BiAl2Ni4Sb in Pm, No. 6 ([001] axis strained uniaxially by +0.5%) was studied in AM05, where its density of states within about 0.2 eV of the Fermi level equals 0.484 states/eV per atom, its energy relative to the unstrained cell equals 0.100 meV/atom and its uniaxial stress, positive in tension equals 0.378 GPa. In4AuNi7 in P2/m, No. 10 (+4.5% [100]/[010] shear strain) was studied in DFT (LDA), where its calculated band gap equals 0.00 eV. Within DFT (r2SCAN), CrCs4O4 in C2/c, No. 15 is found to have a net moment of 0.22 μB/atom. Within rev-vdW-DF2, TlCu2S2 in I4/mmm, No. 139 is found to have an energy of formation of -0.35 eV/atom.